Calculated properties

crystal  symmetry  case  functional  calculated band gap [eV]
Ca3BaSe4  P4/mmm, tetragonal  at 4 gigapascals  DD-RSH-CAM  3.2